Simulation summary

At the MACE-MPA-0 (machine-learned potential) level, neutral antisite Pd on the Te sublattice in Pd₅CrTe in P4/mmm, #123 (28-atom supercell, referenced to the pure elements) (remark: not the ground state) shows an energy of formation of 1.5 eV.